Computed values

PET-OMat-S (machine-learned potential) run on La6P2Se3S (C2) finished: E_form = -1.94 eV/atom
GGA-PBEsol run on trigonal Ta3Nb2CN4 (P3m1, trigonal) finished: elastic modulus C33 = 834.4 GPa, elastic modulus C44 = 211.5 GPa, isotropic Poisson ratio (VRH) = 0.229, polycrystalline P-wave velocity = 7.205 km/s, transverse acoustic velocity vT in polycrystalline form = 4.269 km/s, elastic-constant Debye temperature TD = 637.8 K
r²SCAN run on rhombohedral VMo2CrO6 (R3, rhombohedral), pressure: 8 GPa finished: volumetric strain = -2.742 %
MACE-MPA-0 (machine-learned potential) run on monoclinic Sc2Ge2S7 (C2/m, monoclinic) finished: E_form = -0.86 eV/atom
HSE06+BSE run on cubic GeF4 (I-43m, cubic), pressure: 6 GPa finished: binding energy of the lowest Q = 0 exciton = 2.230 eV, photon energy of the first optically allowed exciton resonance = 6.122 eV, RI at 589 nm (incl. excitons) = 1.508
r²SCAN run on Hf2ZrGeO8 (I-4) finished: calculated density = 8.262 g/cm3, nearest-neighbor distance averaged over all atoms = 1.938 Å, unit-cell parameter a = 4.995 Å, lattice constant c = 10.45 Å, average distance from Zr to its 4 nearest neighbors = 2.045 Å, average distance from Hf to its 4 nearest neighbors = 2.100 Å
GGA-PBEsol run on WGe2 (I4/mmm) finished: E_form = -0.03 eV/atom
MACE-MPA-0 (machine-learned potential) run on RbK2LaI6 (R3) finished: volume per atom = 53.1 Å³/atom
SevenNet-l3i5 (machine-learned potential) run on tetragonal YCo2SiSb (I4mm, tetragonal) finished: modulus of rigidity (Hill average) = 45.36 GPa, aggregate Young's modulus Y (VRH) = 120.7 GPa, elastic modulus C11 = 176.4 GPa, elastic modulus C12 = 83.52 GPa, elastic modulus C13 = 95.57 GPa, elastic modulus C33 = 163.3 GPa
HSE run on monoclinic KNaTl2I4 (P2/m, monoclinic), [100] axis strained uniaxially by -3% finished: calculated bandgap energy = 3.59 eV
PET-MAD-S 1.6 (machine-learned potential) run on trigonal In3PAsSb (P3m1, trigonal) finished: elastic modulus C44 = 21.57 GPa, isotropic Poisson ratio (VRH) = 0.303, calculated Vickers hardness (empirical relation) = 3.659 GPa, polycrystalline P-wave velocity = 3.993 km/s, transverse acoustic velocity vT in polycrystalline form = 2.124 km/s, elastic-constant Debye temperature TD = 228.7 K
r2SCAN+rVV10 run on Co2MnNiB2 (Fmm2), +0.75% shear strain between [001] and [100] finished: net magnetic moment μ = 1.08 Bohr magnetons per atom
HSE run on BeCdSe2 (Cm) finished: calculated direct gap Eg,dir = 2.469 eV
PET-OMAD-S (machine-learned potential) run on cubic HfZr3CN3 (Pm-3m, cubic) finished: polycrystalline P-wave velocity = 6.987 km/s, transverse acoustic velocity vT in polycrystalline form = 4.071 km/s, elastic-constant Debye temperature TD = 589.0 K
HSE run on IrRhZnAl (F-43m) finished: minimum optical phonon frequency ω_min at the Γ point (imaginary modes negative) = 187.2 cm-1
SCAN0 run on Mg3BN3 (P63/mmc), at 4 GPa finished: calculated direct gap Eg,dir = 3.554 eV